Within r2SCAN+rVV10 with HSE06 band edges, Fm-3m BaO(100) on Pnma GdScO3(001) (remark: 4f levels left out) is found to have a valence band lineup (BaO measured from GdScO<sub>3</sub>) of 0.650 eV and a conduction band lineup (BaO measured from GdScO<sub>3</sub>) of -2.41 eV.
Pmc21 AlGaN2(100) [wurtzite (11-20)] on P63/mmc CuAlO2(11-20) was studied in r2SCAN+rVV10 with HSE06 band edges, where its valence band lineup (AlGaN<sub>2</sub> measured from CuAlO<sub>2</sub>) equals -0.531 eV and its conduction band lineup (AlGaN<sub>2</sub> measured from CuAlO<sub>2</sub>) equals 0.354 eV.
Within r2SCAN+rVV10 with HSE06 band edges, a SrMg<sub>2</sub>N<sub>2</sub>(0001)/BP(111)A stack, coincidence cell 3 is found to have a valence band lineup (SrMg<sub>2</sub>N<sub>2</sub> measured from BP) of -1.80 eV and a conduction band lineup (SrMg<sub>2</sub>N<sub>2</sub> measured from BP) of -0.804 eV.
Within r2SCAN+rVV10 with HSE06 band edges, a GaSe(0001) [P6<sub>3</sub>/mmc]/Ta<sub>3</sub>N<sub>5</sub>(001) stack is found to have a valence band lineup (GaSe measured from Ta<sub>3</sub>N<sub>5</sub>) of -0.629 eV and a conduction band lineup (GaSe measured from Ta<sub>3</sub>N<sub>5</sub>) of -1.07 eV.
Within r2SCAN+rVV10 with HSE06 band edges, an InGaO<sub>3</sub>(0001)/LaFeO<sub>3</sub>(110) stack is found to have a valence band lineup (InGaO<sub>3</sub> measured from LaFeO<sub>3</sub>) of -2.03 eV and a conduction band lineup (InGaO<sub>3</sub> measured from LaFeO<sub>3</sub>) of -2.39 eV.
P63cm YInO3(11-20) on P63/mmc MoTe2(0001) was studied in r2SCAN+rVV10 with HSE06 band edges, where its valence band lineup (YInO<sub>3</sub> measured from MoTe<sub>2</sub>) equals -1.25 eV and its conduction band lineup (YInO<sub>3</sub> measured from MoTe<sub>2</sub>) equals 1.11 eV.
a PaOBr<sub>3</sub>(001)/GaAs(110) stack was studied in r2SCAN+rVV10 with HSE06 band edges, where its valence band lineup (PaOBr<sub>3</sub> measured from GaAs) equals -2.20 eV and its conduction band lineup (PaOBr<sub>3</sub> measured from GaAs) equals -0.705 eV.
Within r2SCAN+rVV10 with HSE06 band edges, a MnTe(11-20)/AlAs(110) stack, coincidence cell 3 is found to have a valence band lineup (MnTe measured from AlAs) of 0.710 eV and a conduction band lineup (MnTe measured from AlAs) of -0.205 eV.
an AlInP<sub>2</sub>(100) [zincblende (110)]/CaSe(100) stack was studied in r2SCAN+rVV10 with HSE06 band edges, where its valence band lineup (AlInP<sub>2</sub> measured from CaSe) equals 0.0854 eV and its conduction band lineup (AlInP<sub>2</sub> measured from CaSe) equals -0.574 eV.
a KLaS<sub>2</sub>(10-14)/SrTiO<sub>3</sub>(100) stack was studied in r2SCAN+rVV10 with HSE06 band edges, where its valence band lineup (KLaS<sub>2</sub> measured from SrTiO<sub>3</sub>) equals 1.36 eV and its conduction band lineup (KLaS<sub>2</sub> measured from SrTiO<sub>3</sub>) equals 1.47 eV.
a MgGeP<sub>2</sub>(110)/LaSF(001) stack, coincidence cell 2 was studied in r2SCAN+rVV10 with HSE06 band edges, where its valence band lineup (MgGeP<sub>2</sub> measured from LaSF) equals 1.60 eV and its conduction band lineup (MgGeP<sub>2</sub> measured from LaSF) equals 1.33 eV.
a BaS(100)/CaMg<sub>2</sub>N<sub>2</sub>(0001) stack was studied in r2SCAN+rVV10 with HSE06 band edges, where its valence band lineup (BaS measured from CaMg<sub>2</sub>N<sub>2</sub>) equals -1.61 eV and its conduction band lineup (BaS measured from CaMg<sub>2</sub>N<sub>2</sub>) equals -1.85 eV.
Within r2SCAN+rVV10 with HSE06 band edges, R-3m Ca2AsI(10-14) on Fd-3m Si(100), fit 2 is found to have a valence band lineup (Ca<sub>2</sub>AsI measured from Si) of -0.353 eV and a conduction band lineup (Ca<sub>2</sub>AsI measured from Si) of 0.635 eV.
Fm-3m YN(100) on P63/mmc InGaO3(10-12) was studied in r2SCAN+rVV10 with HSE06 band edges, where its valence band lineup (YN measured from InGaO<sub>3</sub>) equals 3.18 eV and its conduction band lineup (YN measured from InGaO<sub>3</sub>) equals 0.953 eV.
a LaSF(001)/Si(100) stack, coincidence cell 4 was studied in r2SCAN+rVV10 with HSE06 band edges, where its valence band lineup (LaSF measured from Si) equals -1.93 eV and its conduction band lineup (LaSF measured from Si) equals -0.692 eV.
Within r2SCAN+rVV10 with HSE06 band edges, an AgAlSe<sub>2</sub>(101)/AgGaS<sub>2</sub>(101) stack is found to have a valence band lineup (AgAlSe<sub>2</sub> measured from AgGaS<sub>2</sub>) of 0.179 eV and a conduction band lineup (AgAlSe<sub>2</sub> measured from AgGaS<sub>2</sub>) of 0.220 eV.
Within r2SCAN+rVV10 with HSE06 band edges, a Si<sub>2</sub>CN<sub>4</sub>(100)/SrMg<sub>2</sub>Sb<sub>2</sub>(0001) stack is found to have a valence band lineup (Si<sub>2</sub>CN<sub>4</sub> measured from SrMg<sub>2</sub>Sb<sub>2</sub>) of -2.19 eV and a conduction band lineup (Si<sub>2</sub>CN<sub>4</sub> measured from SrMg<sub>2</sub>Sb<sub>2</sub>) of 2.28 eV.
P4mm BaTiO3(110) on R3c BiFeO3(11-20) was studied in r2SCAN+rVV10 with HSE06 band edges, where its valence band lineup (BaTiO<sub>3</sub> measured from BiFeO<sub>3</sub>) equals -0.515 eV and its conduction band lineup (BaTiO<sub>3</sub> measured from BiFeO<sub>3</sub>) equals -0.611 eV.
Within r2SCAN+rVV10 with HSE06 band edges, a MgF<sub>2</sub>(101)/SrMnO<sub>3</sub>(111) stack, coincidence cell 2 is found to have a valence band lineup (MgF<sub>2</sub> measured from SrMnO<sub>3</sub>) of -3.40 eV and a conduction band lineup (MgF<sub>2</sub> measured from SrMnO<sub>3</sub>) of 4.28 eV.
R-3 ZnTiO3(0001) on P63/mmc Al5C3N(0001) was studied in r2SCAN+rVV10 with HSE06 band edges, where its valence band lineup (ZnTiO<sub>3</sub> measured from Al<sub>5</sub>C<sub>3</sub>N) equals -2.33 eV and its conduction band lineup (ZnTiO<sub>3</sub> measured from Al<sub>5</sub>C<sub>3</sub>N) equals 0.125 eV.
Within r2SCAN+rVV10 with HSE06 band edges, I4/mmm SnF4(001) on P4/nmm LaOF(001) is found to have a valence band lineup (SnF<sub>4</sub> measured from LaOF) of -4.67 eV and a conduction band lineup (SnF<sub>4</sub> measured from LaOF) of -5.52 eV.
Within r2SCAN+rVV10 with HSE06 band edges, a Sr<sub>3</sub>GeO(010)/TaON(100) stack is found to have a valence band lineup (Sr<sub>3</sub>GeO measured from TaON) of 2.85 eV and a conduction band lineup (Sr<sub>3</sub>GeO measured from TaON) of 0.435 eV.
P63mc CdSe(10-10) on P42/nmc ZrO2(101), fit 3 was studied in r2SCAN+rVV10 with HSE06 band edges, where its valence band lineup (CdSe measured from ZrO<sub>2</sub>) equals 2.53 eV and its conduction band lineup (CdSe measured from ZrO<sub>2</sub>) equals -1.71 eV.
a Li<sub>2</sub>O(111)/rhombohedral Ga<sub>2</sub>O<sub>3</sub>(0001) stack was studied in r2SCAN+rVV10 with HSE06 band edges, where its valence band lineup (Li<sub>2</sub>O measured from Ga<sub>2</sub>O<sub>3</sub>) equals 1.08 eV and its conduction band lineup (Li<sub>2</sub>O measured from Ga<sub>2</sub>O<sub>3</sub>) equals 3.12 eV.
Within r2SCAN+rVV10 with HSE06 band edges, a TiP<sub>2</sub>S<sub>6</sub>(110)/Ag<sub>2</sub>O(100) stack is found to have a valence band lineup (TiP<sub>2</sub>S<sub>6</sub> measured from Ag<sub>2</sub>O) of -1.20 eV and a conduction band lineup (TiP<sub>2</sub>S<sub>6</sub> measured from Ag<sub>2</sub>O) of 0.0912 eV.
a hexagonal Si<sub>3</sub>N<sub>4</sub>(0001)/Bi<sub>2</sub>Te<sub>3</sub>(0001) stack was studied in r2SCAN+rVV10 with HSE06 band edges, where its valence band lineup (Si<sub>3</sub>N<sub>4</sub> measured from Bi<sub>2</sub>Te<sub>3</sub>) equals 0.227 eV and its conduction band lineup (Si<sub>3</sub>N<sub>4</sub> measured from Bi<sub>2</sub>Te<sub>3</sub>) equals 5.76 eV.
Within r2SCAN+rVV10 with HSE06 band edges, Cc Cu2GeS3(010) on F-43m InSb(110) is found to have a valence band lineup (Cu<sub>2</sub>GeS<sub>3</sub> measured from InSb) of -0.477 eV and a conduction band lineup (Cu<sub>2</sub>GeS<sub>3</sub> measured from InSb) of 0.665 eV.
Cmcm La3TaO7(001) on Fm-3m CsH(110) was studied in r2SCAN+rVV10 with HSE06 band edges, where its valence band lineup (La<sub>3</sub>TaO<sub>7</sub> measured from CsH) equals -1.81 eV and its conduction band lineup (La<sub>3</sub>TaO<sub>7</sub> measured from CsH) equals -0.107 eV.
Pmc21 AlInN2(110) [wurtzite (10-10)] on Pc Ag2ZnSiS4(010) was studied in r2SCAN+rVV10 with HSE06 band edges, where its valence band lineup (AlInN<sub>2</sub> measured from Ag<sub>2</sub>ZnSiS<sub>4</sub>) equals -0.428 eV and its conduction band lineup (AlInN<sub>2</sub> measured from Ag<sub>2</sub>ZnSiS<sub>4</sub>) equals -0.894 eV.
a CuPN<sub>2</sub>(100)/hexagonal Si<sub>3</sub>N<sub>4</sub>(10-10) stack was studied in r2SCAN+rVV10 with HSE06 band edges, where its valence band lineup (CuPN<sub>2</sub> measured from Si<sub>3</sub>N<sub>4</sub>) equals 1.25 eV and its conduction band lineup (CuPN<sub>2</sub> measured from Si<sub>3</sub>N<sub>4</sub>) equals -1.25 eV.
Within r2SCAN+rVV10 with HSE06 band edges, a Ba<sub>5</sub>Ta<sub>4</sub>O<sub>15</sub>(0001)/FeP<sub>2</sub>(001) stack is found to have a valence band lineup (Ba<sub>5</sub>Ta<sub>4</sub>O<sub>15</sub> measured from FeP<sub>2</sub>) of -2.56 eV and a conduction band lineup (Ba<sub>5</sub>Ta<sub>4</sub>O<sub>15</sub> measured from FeP<sub>2</sub>) of 0.175 eV.
I4/mmm BaO2(001) on F-43m InP(100) was studied in r2SCAN+rVV10 with HSE06 band edges, where its valence band lineup (BaO<sub>2</sub> measured from InP) equals -1.34 eV and its conduction band lineup (BaO<sub>2</sub> measured from InP) equals 1.14 eV.